Calculated properties

Within DFT-PBEsol, ScLaPt2Al2 (P-3m1) (remark: without LO-TO splitting) is found to have a maximum zone-center phonon frequency (no LO-TO splitting) of 331 1/cm. InBi (P4/nmm) (+2.4% biaxial strain in (001), no Poisson relaxation) was studied in DFT-HSE06 (remark: without LO-TO splitting), where its maximum zone-center phonon frequency (no LO-TO splitting) equals 120 1/cm. Within DFT-r2SCAN, Rh3In (Pm-3m) (remark: without LO-TO splitting) is found to have a maximum zone-center phonon frequency (no LO-TO splitting) of 218 1/cm. CrB (Cmcm) (under +1.2% shear between [100] and [010]) was studied in DFT-PBEsol (remark: without LO-TO splitting), where its maximum zone-center phonon frequency (no LO-TO splitting) equals 838 1/cm. BeHg3S4 (I-42m) (+0.5% biaxial strain in the (001) plane) was studied in PET-OMAD-S (machine-learned potential) (remark: without LO-TO splitting), where its maximum zone-center phonon frequency (no LO-TO splitting) equals 498 1/cm. Within PET-OMat-S (machine-learned potential), Sn3Si4C3 (R3m) (+1% (0001) biaxial strain) (remark: without LO-TO splitting) is found to have a maximum zone-center phonon frequency (no LO-TO splitting) of 821 1/cm. Within PBEsol+D3(BJ), wurtzite BeO (P63mc) (remark: without LO-TO splitting) is found to have a maximum zone-center phonon frequency (no LO-TO splitting) of 884 1/cm. Experimentally, BeO (P63mc) has a highest zone-centre phonon of 1097 cm⁻¹ (bromellite, Raman). Cu6Si2N (Fm-3m) was studied in DFT-PBEsol (remark: without LO-TO splitting), where its maximum zone-center phonon frequency (no LO-TO splitting) equals 498 1/cm. Within DFT (LDA), CaAl2S4 (I422) (remark: without LO-TO splitting) is found to have a maximum zone-center phonon frequency (no LO-TO splitting) of 515 1/cm. Within PET-OMAD-S+D3(BJ) (machine-learned potential), LiAgGa2Se4 (I-42m) (remark: without LO-TO splitting) is found to have a maximum zone-center phonon frequency (no LO-TO splitting) of 414 1/cm. ZrAuAl (P6_3/mmc) (ε_[11-20] = -1.5%, uniaxial) was studied in PET-OMAD-S (machine-learned potential) (remark: without LO-TO splitting), where its maximum zone-center phonon frequency (no LO-TO splitting) equals 337 1/cm. In3Al2P2As3 (R3m) (+0.5% (0001) biaxial strain) was studied in DFT-PBEsol (remark: without LO-TO splitting), where its maximum zone-center phonon frequency (no LO-TO splitting) equals 425 1/cm. Within DFT-PBEsol, B4P3Sb (Amm2) (ε_[001] = -0.75%, uniaxial) (remark: without LO-TO splitting) is found to have a maximum zone-center phonon frequency (no LO-TO splitting) of 789 1/cm. rocksalt PbSe (Fm-3m) (-2.4% (110) biaxial strain) was studied in vdW-DF2 (remark: without LO-TO splitting), where its maximum zone-center phonon frequency (no LO-TO splitting) equals 47 1/cm. As measured, unstrained PbSe (Fm-3m) has a zone-centre TO phonon of 44 cm⁻¹ (300 K). Within DFT-r2SCAN, AlNbO4 (Pnc2) (+2.4% [100] uniaxial strain, lateral dimensions fixed) (remark: without LO-TO splitting) is found to have a maximum zone-center phonon frequency (no LO-TO splitting) of 861 1/cm. MgHg3O4 (Pmmm) was studied in MACE-MPA-0 (machine-learned potential) (remark: doubtful: it relaxed to a cell whose proportions differ from the given one's by over 8%; without LO-TO splitting), where its maximum zone-center phonon frequency (no LO-TO splitting) equals 530 1/cm.